[r²SCAN+rVV10] AgGeSb2 [I-42d]: atomic volume = 29.3 A^3/atom